Simulation summary

Se6SmTl3Y2 in #12 by r2SCAN+rVV10 → E(VB) − E(VB−1) 1.03 eV
Te8Tl3UY3 in #166 by r2SCAN+rVV10 → atomic volume 36 Å^3/atom